Calculations on the reaction O-H* + SiCl4 → O-SiCl3* + HCl (first ligand exchange) on OH-functionalized amorphous InGaZnO₄ (6.9 groups/nm²) (periodic cell with a 1.16 nm² cross section) with transition-state theory on r2SCAN+rVV10 (remark: this method missed its lab check on barriers; a higher saddle may lie on the way; one patch of a glass that a learned potential made) yield a log10 of the rate constant of crossing the barrier in s⁻¹ (from the adsorbed state, 100 °C) of 5.5, a log10 of the rate constant of crossing the barrier in s⁻¹ (from the adsorbed state, 200 °C) of 7.3, a log10 of the rate constant of crossing the barrier in s⁻¹ (from the adsorbed state, 300 °C) of 8.4 and a log10 of the rate constant of crossing the barrier in s⁻¹ (from the adsorbed state, 400 °C) of 9.2.
With PW6B95-D3(BJ)//ωB97X-D3(BJ), we obtain for gaseous Ni(SiH3)(acac) (acac: acetylacetonate) (remark: the singlet is spin-contaminated, so the true gap may be twice this) an energy of the singlet relative to the triplet of 33.3 kJ/mol.
With r²SCAN, we obtain for S at the coincidence interface of Cu(111) with β-Si3N4(0001) (one solute atom per 0.50 nm², matched at 9:1 surface cells, rotated by 0°, Si3N4 strained by -0.3% and -0.3%) (remark: not checked against measurements; an idealized interface, with no sites tried inside the Si3N4; the conductor would break within itself first; the fracture surfaces are metastable) a free-surface segregation energy from a substitutional site in bulk Cu (negative if bound) (solute on the Cu fracture surface) of -2.69 eV.
Calculations on the gas-phase silylation Ir(acac)(CO)2 + SiHCl3 → Ir(SiCl3)(CO)2 + Hacac (Hacac: acetylacetone (enol), acac: acetylacetonate) with ωB97X-D3(BJ) yield a Ir-O distance (reacting bond in the first reactant) of 2.04 Å, a Ir-O Mayer bond order (reacting bond in the first reactant) of 0.94, a Hirshfeld charge on the Ir in the first reactant of 0.09 e, a H-Si distance (reacting bond in the second reactant) of 1.47 Å and a H-Si Mayer bond order (reacting bond in the second reactant) of 0.94.
With r2SCAN+rVV10, we obtain for the reaction O-H* + O-AlMeCl* → (O)2AlCl* + CH4 (later ligand exchange; following O-H* + AlMe2Cl → O-AlMeCl* + CH4; the grafted Al is bonded to one O and one OH of the surface) on amorphous SiO₂ with an areal OH density of 4.1 groups/nm² (1.45 nm² slab cell) (remark: not checked against measurements; one patch of a glass that a learned potential made) a reaction energy (to the separated products) of 0.12 eV, a reaction energy (to the separated products, at the best site found) of -0.27 eV, a reaction energy (to the adsorbed products, before desorption) of -0.20 eV and a desorption energy of the gaseous product of 0.32 eV.
Calculations on BH₃ bound to hydroxylated monoclinic ZrO₂(-111), areal density of bridging OH 4.5/nm² (molecular adsorbate, areal density 0.75 nm⁻²) with rev-vdW-DF2//r2SCAN+rVV10 (remark: not checked against measurements; a bond of the surface opens) yield an adsorption energy (against half a free B2H6 molecule) of -1.00 eV.
Calculations on H migration (outward) at RuAl(100) (Al termination) (adsorbate density 9.8 H nm⁻² (7/cell), subsurface-to-surface path of the weakest-bound atom between its lowest-energy sites, initial depth up to 2.15 Å, remaining adsorbates on the surface) with RPBE on rescaled rev-vdW-DF2 geometries (remark: not checked against measurements) yield an overall barrier (without zero-point energy) of 0.18 eV.
Calculations on the dissociation of adsorbed N₂H₄ into adsorbed NH₂NH and H on O-precovered Mo(110) (10.7 O atoms per nm²) (simulation cell of 1.12 nm² in the surface plane) with RPBE//rev-vdW-DF2 (remark: the layer rearranges into a lower form than its reference; the layer has a lower arrangement that the search missed; the barrier may be too high, as the path starts above the reactants' lowest state) yield a reverse activation barrier from the separately adsorbed products of 1.83 eV.
With RPBE//rev-vdW-DF2, we obtain for N(CH3)3 adsorbed on Pt(111) (remark: the same calculation in rev-vdW-DF2 missed its lab check) an adsorption energy (negative if bound) of -0.16 eV and a formation energy (against CH4(g), NH3(g) and H2(g)) of 3.01 eV.
Calculations on dissociative ionization of gaseous Sn(CF₃) to Sn + CF₃⁺ + 2 e⁻ by electron impact with ωB97M-V//ωB97X-D3(BJ) (remark: not checked against measurements; an atom's spin-orbit lowering may be too small) yield a thermochemical threshold energy at 0 K of 11.28 eV.
Calculations on (dimethylamino)trimethylsilane adsorbed on adsorbate-free amorphous Al₂O₃ (lateral cell area: 1.11 nm²) with transition-state theory on r2SCAN+rVV10 (remark: one patch of a glass that a learned potential made) yield a Arrhenius activation energy of molecular desorption (250 °C) of 1.80 eV, a log10 of the prefactor of molecular desorption in s⁻¹ (250 °C) of 19.1, a log10 of the rate constant of molecular desorption in s⁻¹ (150 °C) of -2.4, a log10 of the rate constant of molecular desorption in s⁻¹ (250 °C) of 1.8, a log10 of the rate constant of molecular desorption in s⁻¹ (350 °C) of 4.5 and a log10 of the rate constant of molecular desorption in s⁻¹ (450 °C) of 6.5.
With transition-state theory on rev-vdW-DF2//r2SCAN+rVV10, we obtain for RuO4 adsorbed on a full inhibitor layer of hexanethiol (bound by HexSH → C6H13S* + ½ H2; 5.7 per nm²), less one molecule per cell, on bare ruthenium(0001) (lateral cell area: 1.57 nm²) (remark: not checked against measurements; with estimated vibrations) a Arrhenius activation energy of molecular desorption (250 °C) of 3.61 eV, a log10 of the rate constant of molecular desorption in s⁻¹ (150 °C) of -25.2, a log10 of the rate constant of molecular desorption in s⁻¹ (250 °C) of -17.0 and a log10 of the rate constant of molecular desorption in s⁻¹ (350 °C) of -11.5.
With LDA, we obtain for TiO₂ in the rutile structure with Sc on 2 of the Ti sites and 1 O site left vacant in 12 formula units (lowest arrangement found, stress-free, space group Pm, the ideal rutile cell's axes a ≤ b, single domain at 0 K and fixed strain) (remark: the same calculation in r2SCAN+rVV10 missed its lab check; the rutile cell can't hold a distortion that may lower it; the cell is polar, so this may be a frozen ferroelectric's response; undoped rutile TiO2 comes out much too soft) a lowest principal static permittivity of 56.7, a middle principal static permittivity of 67.4 and a highest principal static permittivity of 104.
Calculations on polar orthorhombic HfO₂ (space group Pca2₁) ((011) thin film under -2% biaxial strain) with r2SCAN+rVV10 yield a volume per cation site of 32.37 Å³, a mean polar displacement of the anions from their fluorite sites of 0.298 Å and a mean in-plane stress (positive if tensile) of -8.5 GPa.
With r²SCAN, we obtain for layer-ordered wurtzite GaN with Sc on 50% of cation sites, all in every second (0001) cation layer (no applied stress or strain, Ga₂₄Sc₂₄N₄₈ cell, mono-domain) (remark: not checked against measurements) a piezoelectric constant e33 of 1.52 C/m², a piezoelectric constant e31 of -0.37 C/m², a piezoelectric constant e15 of -0.28 C/m² and a piezoelectric constant e31,f of a clamped film of -1.24 C/m².
Calculations on the reaction IrCl2(CO)* → IrCl2(CO)(g) at the added Ir atom (originally bonded to 3 Ir) on Ir(111) with an adatom (1.59 nm² cell) with RPBE//r2SCAN+rVV10 (remark: not checked against measurements; a state may be metastable) yield a desorption energy of the etch product of 2.45 eV.
With HSE06 ΔSCF on r2SCAN geometries, we obtain for the (Ge_Si + Hᵢ) complex in c-Si (charge -1, atom: Ge with 4 Si at 2.41 to 2.58 Å, part of the defect) (remark: such values missed their lab check; one k-point can split like atoms by about 0.3 eV) a core-level Ge 2p binding-energy shift (relative to Ge on Si's site at charge 0) of -0.77 eV.
With r2SCAN + transition-state theory with r2SCAN vibrations, we obtain for V_Al in orthorhombic AlCu₃ [Pmmn] (cell chosen so that a < b) (remark: this method missed its lab check on diffusion in compounds; its lowest form is Cu vacancy plus Cu on Al's site) a log10 of the defect's own diffusion coefficient in cm²/s at 300 °C (along b) of -12.3.
With optB88-vdW//rev-vdW-DF2, we obtain for the reaction Rh(acac)(cod)(g) + 3/4 AlH3(N(CH3)3)(g) → Rh(s) + 3/4 AlH3(g) + CH2CO(g) + 23/4 C2H4(g) + 3/4 HCN(g) + CO(g) (acac: acetylacetonate, cod: 1,5-cyclooctadiene) (remark: this method missed its lab check, putting depositions too far uphill) an electronic reaction energy of 7.83 eV, a reaction free energy with each gas at 1 bar (200 °C) of 0.92 eV, a reaction free energy with each gas at 1 bar (300 °C) of -0.36 eV and a reaction free energy with each gas at 1 bar (400 °C) of -1.63 eV.
With r2SCAN+rVV10//rev-vdW-DF2, we obtain for the dissociation of adsorbed CH₃C(CH₃)CH₃ into adsorbed CH₃C(CH₂)CH₃ and H on Mo/N-terminated β-Mo₂N(001) (remark: the same calculation in rev-vdW-DF2 missed its lab check) an activation barrier from the adsorbed reactant of 0.42 eV.
With transition-state theory on rev-vdW-DF2//r2SCAN+rVV10, we obtain for the reaction OH* + aniline → NHPh* + H2O (surface group's replacement) on hydroxylated wurtzite ZnO(0001) (5.6 bridging OH nm⁻²) (1.08 nm² slab cell) (remark: not checked against measurements; a more strongly bound state lies off this path; the polar slab has an unscreened field; the product isn't quite the equation's; the products lie above the transition state) a log10 of the rate constant of crossing the barrier in s⁻¹ (from the adsorbed state, 100 °C) of 9.1, a log10 of the rate constant of crossing the barrier in s⁻¹ (from the adsorbed state, 200 °C) of 9.7, a log10 of the rate constant of crossing the barrier in s⁻¹ (from the adsorbed state, 300 °C) of 10.2 and a log10 of the rate constant of crossing the barrier in s⁻¹ (from the adsorbed state, 400 °C) of 10.5.
With HSE06 ΔSCF on r2SCAN geometries, we obtain for the (V_Ga + Fᵢ) complex in wurtzite GaN [P6₃mc] (charge -2, atom: N with 1 F at 1.47 Å and 3 Ga at 1.95 to 1.96 Å, 1.5 Å from the defect) (remark: such values missed their lab check) a core-level N 1s binding-energy shift (relative to the perfect crystal) of 1.59 eV.
With r2SCAN-D4//ωB97X-D3(BJ), we obtain for gaseous BEt2Cl (name: chlorodiethylborane) an adiabatic ionization energy of 9.22 eV.
Calculations on the reaction O-H* + Hf(MeCp)2Me(OMe) → O-Hf(MeCp)2Me* + MeOH (Hf(MeCp)2Me(OMe) = methoxo(methyl)bis(methylcyclopentadienyl)hafnium) on amorphous MoO₃ slab with a surface OH density of 4.1 per nm², modeling the native oxide on molybdenum (lateral cell area: 1.46 nm²) with rev-vdW-DF2//r2SCAN+rVV10 (remark: r2SCAN+rVV10 missed its lab check on barriers; from a constrained structure, not a true saddle; one patch of a glass that a learned potential made) yield a transition-state energy (relative to the separated reactants) of -0.83 eV.
Calculations on the reaction Si-CH3 + HF → Si-F + CH4 of one molecule with one Si-CH3 bond in low-k organosilicate glass (SiCOH) with a 1:3 CH3:Si ratio (Si₃₀C₁₀O₅₅H₃₀ supercell) (before the molecule arrives at one representative 1.84 Å Si–C bond, attacked Si coordinated by 3 O and 1 C, leaving C by 3 H and 1 Si at 111°, 111° and 111° to that bond) with r2SCAN+rVV10 (remark: the glass is a bond-switching model) yield a Bader charge of the attacked Si of 3.16 e and a Bader charge of the leaving C of -0.71 e.
Calculations on substitutional defect W_Mo in an unsupported 2H-MoTe₂ sheet one monolayer thick with dielectric-dependent range-separated hybrid r2SCAN yield a most stable charge with Fermi level in mid gap of 0.00 e and an only stable charge of 0.00 e.
With r2SCAN+rVV10, we obtain for wurtzite AlN with Gd on 16.7% of the cation sites ((0001) film at -1% biaxial strain, one quasi-random Al40Gd8N48 cell) a volume per cation site of 22.74 Å³, a c/a ratio of 1.610, a mean internal parameter u of 0.3818 and a mean in-plane stress (positive if tensile) of -3.7 GPa.
With rev-vdW-DF2, we obtain for Mn5Si3-type Zr5Si3 [P63/mcm] a harmonic enthalpy of formation at 298 K of -0.823 eV/atom.
With RPBE, we obtain for cubic Cu [Fm-3m] (under uniaxial compression along [110], all other stress components relaxed) (remark: past the first instability in r2SCAN) a true compressive stress (at 8% compressive strain) of 19.1 GPa, a true compressive stress (at 10% compressive strain) of 27.4 GPa, a true compressive stress (at 12% compressive strain) of 37.9 GPa, a true compressive stress (at 14% compressive strain) of 50.8 GPa, a true compressive stress (at 16% compressive strain) of 66.6 GPa and a true compressive stress (at 18% compressive strain) of 85.9 GPa.
With B3LYP-D4/C-PCM with no outer waters, we obtain for aqueous [Ga(HS)(H2O)5]²⁺ (octahedral, singlet; ligand, in any protonation state: sulfide) a O-H bond length of the most positive H of 0.974 Å, a zero-point energy of 353.3 kJ/mol and a coordination number of Ga of 6.
Calculations on MoOCl4 adsorbed on a full inhibitor layer of acetylacetone (enol) (bound by Hacac → C5H7O2* + ½ H2; 3.4 per nm²), less one molecule per cell, on TiN(100) (clean surface) (lateral cell area: 1.78 nm²) with transition-state theory on r2SCAN+rVV10 (remark: not checked against measurements; its electronic state is in doubt; with estimated vibrations) yield a Arrhenius activation energy of molecular desorption (400 °C) of 3.15 eV, a log10 of the prefactor of molecular desorption in s⁻¹ (400 °C) of 18.9, a log10 of the rate constant of molecular desorption in s⁻¹ (250 °C) of -11.4, a log10 of the rate constant of molecular desorption in s⁻¹ (400 °C) of -4.7 and a log10 of the rate constant of molecular desorption in s⁻¹ (550 °C) of -0.4.
With transition-state theory on HSE06-D3(BJ) on r2SCAN+rVV10 geometries, we obtain for a single CH₄ molecule on suspended graphene with a one-ring hexavacancy whose 6 edge carbons are substituted by nitrogen (remark: not checked against measurements; the molecule can also react with the sheet; rough, by a factor of ten or more; no tunnelling) a log10 of the rate of crossing the barrier through the sheet in s⁻¹ (per opening, from the gas at 1 bar, 25 °C) of -15.7 and a log10 of the rate of crossing the barrier through the sheet in s⁻¹ (per opening, from the gas at 1 bar, 400 °C) of -3.7.